First-principles data

Task: estimate the RPBE//rev-vdW-DF2 result for Al(CH₃CH(CH₂)CH₃)2(CH₂CHCH₂)* → Al(CH₃CH(CH₂)CH₃)(CH₂CHCH₂)* + CH₃CH(CH₂)CH₃* on the Al-terminated Ni₂Al₃(101̄1) surface (remark: the barrier may be too low, as DFT didn't follow the whole path).
Answer: intrinsic activation energy of the surface step, from the adsorbed reactant 0.39 eV and transition-state energy referenced to the vapor-phase reactant -0.40 eV

Q: What does r2SCAN on HSE06 geometries give for a nearest-neighbor Zr_Al–Nᵢ pair in wurtzite AlN (defect charge -1, electron spin 1/2, point symmetry ~C1) (remark: this charge is never the stable one)?
A: The total aluminum spin population is 0.07 electrons, the total nitrogen spin population is 0.94 electrons and the total zirconium spin population is -0.01 electrons.

Q: What does DD-r2SCAN + one-dimensional multiphonon theory with HSE06 coupling give for a nearest-neighbor W_Hf–Hᵢ pair in HfO₄Zr (Pc, #7) (μ_tot(q = -2) = 1 μB, μ_tot(q = -3) = 0 μB, q = -2 in a metastable atomic configuration) (remark: such values missed their lab check badly, and real capture can be far faster)?
A: The direct nonradiative multiphonon electron capture cross section at T = 300 K, initial charge state -2 is 6.6e-18 cm².

Task: estimate the LDA result for Y,V co-doped antipolar orthorhombic Pbca HfO₂ with 6.25% Y and 6.25% V on the cation sites (fully relaxed Hf₂₈Y₂V₂O₆₄ supercell, one special quasi-random structure) (remark: not checked against measurements).
Answer: E − E_Pca2_1 -12.8 meV per formula unit

Q: What does HSE06 (relaxed in HSE06) give for H interstitial in an amorphous Sn-Zn mixed oxide (Sn:Zn = 1:2 by moles of metal) (realization no. 3 of the 154-atom cell, electron chemical potential at the CBM, atomic reference ½H₂) (remark: a learned potential made the glass; not checked against measurements; includes a lasting rearrangement of the glass)?
A: The minimum E_form over sites (q = -1, hydroxyl next to 2 trapped electrons) is -0.49 eV.

Q: What does r2SCAN give for an O vacancy near the interface of GeO2 on Ge(001) (0.4 Å into the amorphous GeO2 from interface 1, at a site bonded to 2 Ge) (remark: one site in one model; the same calculation in HSE06 missed its lab check)?
A: The effective U for charge state 0 is 1.26 eV and the effective U for charge state -1 is -0.28 eV.

Task: estimate the r2SCAN result for an O atom (bonded to 2 In and 1 Ga; 3.91 Å from the defect) at an O vacancy with one H 3.9 Å away (charge -1; as H on metal; the missing O was bonded to 2 In and 1 Zn; the metals nearest to the vacant site are Ga at 1.1 Å, Zn at 1.8 Å, Zn at 2.0 Å, In at 3.3 Å and Zn at 3.4 Å) in amorphous multicomponent oxide with In, Ga and Zn cations in a mole ratio of 3:1:1 (remark: not checked against measurements; a learned potential made the glass; it may ionize in a larger cell; metals trap two of the electrons, and in HSE06 such forms are almost never as stable as charge +1; without the cell's charged background, about 0.2 eV higher per unit of positive charge; with the core hole its sign may differ).
Answer: initial-state O 1s core-level binding energy shift relative to the O average in the defect-free film -0.44 eV and initial-state oxygen 1s core-electron binding energy minus that of the same atom without the defect -0.08 eV

Q: What does rev-vdW-DF2 on r2SCAN+rVV10 geometries give for the reaction Ge-Ge + H2S → Ge-SH + H-Ge of one molecule with one Ge-Ge bond in GeSe with an amorphous structure (at one 2.5 Å bond picked for a low product and as typical, with the attacked Ge bonded to 3 Se and 1 Ge, and the leaving Ge to 4 Ge at angles of 82°, 107° and 112° to the bond) (remark: the same calculation in r2SCAN+rVV10 missed its lab check on reaction energies; a learned potential made the glass)?
A: The ΔrE relative to the infinitely separated molecule and glass, negative if exoergic is 0.49 eV.

Q: What does PBEsol on HSE06 geometries give for Co_La in A-La₂O₃ (charge +1, spin 5/2, about C3v symmetry, nucleus: Co with 4 O at 1.79 to 1.84 Å, part of the defect and with the most spin)?
A: The atomic spin population (Voronoi partitioning) is 3.001 electrons.

Q: What does r2SCAN give for the 9 O atoms (those within 4 Å of the defect) at an O vacancy (charge +2; the missing O was bonded to 3 In; nearest metals In at 2.3 Å, In at 2.5 Å, In at 2.8 Å, In at 3.2 Å and In at 3.2 Å) in amorphous In-Zn oxide (In:Zn = 5:1) (remark: not checked against measurements; a learned potential made the glass; without the cell's charged background, about 0.2 eV higher per unit of positive charge)?
A: The mean initial-state chemical shift in O 1s binding energy with respect to the same sites in the defect-free host is 0.28 eV.

Task: estimate the dielectric-dependent range-separated hybrid r2SCAN result for a vacancy of Se beside a vacancy of Se in the same plane in free-standing monolayer 2H-MoSe2 (remark: a charge is only barely stable).
Answer: highest thermodynamically stable charge state 1 e

Task: estimate the ωB97M-V//ωB97X-D3(BJ) result for the gas-phase dissociative ionization e⁻ + ScCp2Br → ScCpBr + Cp⁺ + 2 e⁻ (remark: not checked against measurements).
Answer: thermochemical threshold Eth(0 K) 12.40 eV

Task: estimate the TASK on r2SCAN geometries result for F-43m AlSb containing 5.4×10²⁰ cm⁻³ of C_Sb defects (3.12% of Sb sites) (non-SOC calculation, ordered array of charge-neutral dopants, undoped r2SCAN+rVV10 cell parameters) (remark: the same calculation in HSE06 missed its lab check).
Answer: optical effective mass m*_opt (undoped host, rigid bands, same hole concentration) 0.409 m0 and unscreened plasma energy of the undoped host in the rigid-band approximation at the same hole concentration 1.34 eV

Task: estimate the r2SCAN ΔSCF on r2SCAN+rVV10 geometries result for a Cl atom (bonded to W, and to Hf of the surface; one of 3 alike) of intact adsorbed WCl6 on hydroxyl-covered monoclinic HfO₂(1̄11) with OH densities of 2.3 nm⁻² (terminal) and 2.3 nm⁻² (bridging) (adsorbed at an areal density of 0.76/nm²) (remark: its lab check passed, but had no case like this; at best metastable, as a reacted form is lower; a bond of the surface opens).
Answer: Cl 2p3/2 binding energy (referenced to the vacuum level of the adsorbate-free surface, calibrated to one measured line) 203.92 eV

Task: estimate the r2SCAN+rVV10 result for the band of the antisymmetric N-C stretch of CH3 bonded to N (mixed with the rock of CH3 bonded to N; one mode per cell) at the reacting site after the step O-Hf(C5H5)(NMe2)2* → O-HfH(C5H5)(NMe2)* + MeN=CH2 (earlier: HfCp(NMe2)3 binds at O-H and loses NMe2 as HNMe2) on SiO₂(101) (α-cristobalite, 4.9 single silanols/nm²) (A_cell = 1.6 nm²) (remark: the product may have lower forms).
Answer: average interatomic distance in the bonds that stretch 1.450 Å, axial component of the bond's Cartesian interatomic force constant 20.3 eV/Å² and portion of the band attributable to the stated motion 72 %

Q: What does HSE06 give for Tc on Zn's site in wurtzite ZnO (P63mc) (charge +3, spin 1, about C3v symmetry, nucleus: O with 1 Tc at 1.98 Å and 3 Zn at 2.09 Å, 1.98 Å from the atom with the most spin)?
A: The oxygen-17 hyperfine interaction tensor eigenvalue closest to zero is 6.58 MHz, the ¹⁷O A-tensor eigenvalue of intermediate magnitude is -8.33 MHz, the ¹⁷O principal hyperfine coupling constant (largest in magnitude) is -8.33 MHz and the core spin-polarisation contribution to A_iso(¹⁷O) is 6.52 MHz.

Task: estimate the r2SCAN+rVV10 result for one Ne atom on free-standing monolayer 1H-MoS2 with a vacancy of one Mo and all its six S neighbours (remark: r2SCAN+rVV10 missed its lab check on the few such cases measured).
Answer: energy of the physisorbed state relative to the separated adsorbate and surface -0.082 eV

Task: estimate the r2SCAN result for F in an interstitial site at the commensurate IrAl(110)/low-quartz SiO₂(0001) interface with O termination on the SiO₂ side (1 solute per 1.27 nm², 10:6 surface unit cell match, twist angle 0°, SiO₂ strain 1.4% and -0.6%) (remark: not checked against measurements; an idealized interface, with no sites tried inside the SiO2; the partner has distorted; the host has moments that may be an artifact).
Answer: segregation energy at the most stable site, relative to an interstitial site in bulk IrAl (negative = favourable) -5.69 eV

Q: What does LAK on r2SCAN geometries give for an O atom (bonded to 3 Ga; 2.61 Å from the defect) at an O vacancy holding one H (charge -1; as H on metal; the missing O was bonded to 3 Ga; nearest metals Ga at 1.7 Å, Ga at 1.7 Å, Ga at 2.0 Å, Ga at 3.3 Å and Ga at 3.3 Å) in glassy Ga₂O₃ (remark: such values missed their lab check; a learned potential made the glass; metals trap two of the electrons)?
A: The ¹⁷O quadrupole coupling C_Q (eQV_zz/h) is -4.66 MHz.

Q: What does harmonic transition-state theory on RPBE//rev-vdW-DF2 give for SiCl₄* → SiCl₃* + Cl* on N-precovered, Si-terminated Mo₃Si(110) (11.8 N/nm²) (lateral cell area: 1.35 nm²) (remark: the layer has a lower arrangement that the search missed; the surface itself rearranges; counts from the reactant's rearranged layer; may include a further rebuilding of the surface)?
A: The base-10 logarithm of the reaction probability per incident gas molecule at 300 °C, if not blocked by the layer is -12.6.

Q: What does r2SCAN+rVV10 give for Ge dangling bond back-bonded to two Ge and one O near the Al₂O₃/Ge(001) interface (0.9 Å into the Ge from interface 1, the upper (001) face of Ge against Al2O3, total charge 0, reaction: Ge• + HCl → Ge-Cl + H) (remark: one path at one site in one model; not checked against measurements)?
A: The reaction energy at infinite separation of reactants and products is 0.96 eV.

Task: estimate the optB88-vdW//rev-vdW-DF2 result for H₂O adsorbed on the (111) face of iridium after preadsorption of 1.9 C5H4CH3 groups per nm² (lateral cell area: 1.61 nm²) (remark: the same calculation in rev-vdW-DF2 missed its lab check on clean surfaces; the clean surface's cell may differ in width; it binds differently on the clean surface).
Answer: shift in adsorption energy vs. the clean surface (positive if weaker) 0.06 eV

Task: estimate the r2SCAN+rVV10 with HSE06 band edges result for Pd_Ge in cristobalite-like GeSe₂ (I4̄2d, #122) (growth conditions chosen to minimise the dopant's formation energy, chemical potentials of -0.69 eV (Pd) and -0.63 eV (Ge) referenced to the elements) (remark: an unsure finite-size correction; not checked against measurements).
Answer: ΔEf(q = -4) with the Fermi energy at the VBM 9.31 eV

Task: estimate the r2SCAN with semicore states result for a Zn atom (bonded to 4 O at 1.93 to 2.05 Å) in a-In-Zn-O (cation ratio In:Zn = 1:5) (defect-free quenched configuration #5) (remark: such values missed their lab check; a learned potential made the glass).
Answer: ⁶⁷Zn quadrupolar coupling constant C_Q 14.3 MHz

Task: estimate the rev-vdW-DF2 result for HF on F/Ru(0001) at an F precoverage of 11.8 atoms/nm² (lateral cell area: 1.02 nm²) (remark: this method missed its lab check on clean surfaces; an adsorbed state may be short-lived; it binds differently on the clean surface).
Answer: shift in adsorption energy vs. the clean surface (positive if weaker) -0.44 eV

Q: What does r2SCAN-D4//ωB97X-D3(BJ) give for the gas-phase formation of Ta(CH₃O)₃I₂ and HI from Ta(CH₃O)₂I₃ and CH₃OH by protonolysis (remark: the same calculation in ωB97M-V missed its lab check on transition metals' reaction enthalpies)?
A: The enthalpy change from reactants to products at 298 K is -23.0 kJ mol⁻¹.

Q: What does DD-RSH-CAM give for Rh_Y in trigonal FOY (remark: less sure for a partly filled d or f shell; the host's gap may be too wide)?
A: The charge-state transition level (2+/+) referenced to the VBM is 2.62 eV, the charge-state transition level (2+/+) under the CBM is 5.90 eV, the charge-state transition level (+/0) referenced to the VBM is 2.95 eV, the charge-state transition level (+/0) under the CBM is 5.58 eV, the charge-state transition level (0/-) referenced to the VBM is 3.72 eV and the charge-state transition level (0/-) under the CBM is 4.80 eV.

Task: estimate the TASK on r2SCAN geometries result for F-43m SiGe containing 7.3×10²⁰ cm⁻³ of S_Ge defects (3.12% of Ge sites) (ordered alloy, neutral dopants in a periodic supercell, undoped r2SCAN lattice parameters, -43m site symmetry, without SOC) (remark: not checked against measurements; another form is close in energy, and other methods may prefer it; its carriers are neither clearly free nor bound).
Answer: energy of the L valley above the CBM (undoped) 0.541 eV

Task: estimate the TASK result for interstitial O near the interface of HfO2/SiO2 on Si(001) (2.7 Å into the amorphous SiO2 from interface 2, the first interface of SiO2 with HfO2, bonded to 2 Si at charge -1, bonded to 2 Si at charge -2) (remark: one site in one model; shallow levels aren't counted; its rebonding leaves an atom further out short of a bond).
Answer: stable charge state at the Si VBM -1 e and stable charge state at the Si CBM -2 e

Task: estimate the TASK on r2SCAN geometries result for Sn-doped MgZnO₂ (Pmc2₁) with 3.12% of the Mg sites replaced by Sn (6.6×10²⁰ cm⁻³) (ordered alloy, neutral dopants in a periodic supercell, undoped r2SCAN lattice parameters, without SOC) (remark: not checked against measurements).
Answer: calculated lowest in-gap impurity band centre, E − E_VBM 0.14 eV, calculated lowest in-gap impurity band, lower edge relative to the valence band maximum 0.11 eV, calculated upper edge of the lowest in-gap impurity band above the VBM 0.18 eV, fractional occupation of the lowest impurity band within the gap 100 %, Sn-projected weight of the lowest gap impurity band 0.0 % and fraction on the neighbours of Sn of the lowest impurity band in the gap 19 %

Task: estimate the HSE06-D3(BJ) on r2SCAN+rVV10 geometries result for one B atom on free-standing monolayer h-BN with a six-atom hole (one ring) (where it lands).
Answer: total magnetic moment μ_tot (spin contribution) 1 Bohr magnetons and calculated Γ-point band gap (66-atom sheet supercell) 2.32 eV

Task: estimate the r2SCAN+rVV10 result for cleavage on the (10-10) plane of HfS2 (P-3m1) (1T polytype, cut between atomic planes 1.05 Å apart, with S outermost on both sides).
Answer: normal traction Tn at rigid opening δ = 1.05 Å 11.5 GPa, normal traction Tn at rigid opening δ = 1.4 Å 7.52 GPa, normal traction Tn at rigid opening δ = 1.9 Å 3.89 GPa, normal traction Tn at rigid opening δ = 2.6 Å 1.72 GPa and normal traction Tn at rigid opening δ = 3.6 Å 0.64 GPa